aqueous oxidation of the Si-H bond of SiH2(CH3)-H (a cluster model of hydrogen-rich SiC or SiCO) by H2O2, single-step oxidation in 1 M etchant, 3 extra water molecules treated explicitly | ωB97M-V/C-PCM//B3LYP-D4 (remark: this method missed its lab check) | Gibbs energy barrier at 25 °C (largest rise from the reactants or any minimum reached first): 146.5 kJ/mol | log10 of the Eyring rate per bond in s⁻¹ (25 °C, 1 mol/L of etchant): -12.9
pristine Ru(0001), surface Ru atom (bonded to H and 9 Ru; level with the adsorbate-free surface's top heavy atom) beside intact adsorbed W(NtBu)2(NMe2)2, adsorbed at an areal density of 0.63/nm² | r2SCAN ΔSCF on r2SCAN+rVV10 geometries (remark: its lab check passed, but had no case like this; partly dissociated, with a bond stretched by over 18%; at best metastable, as a reacted form is lower) | core-level Ru 3d5/2 binding energy (from the Fermi level, calibrated to one measured line): 279.64 eV | core-level Ru 3d5/2 binding-energy shift (relative to the substrate's own line): -0.36 eV | initial-state part of the Ru 3d5/2 shift (relative to the substrate's own line): -0.29 eV | final-state (screening) part of the Ru 3d5/2 shift (relative to the substrate's own line): -0.07 eV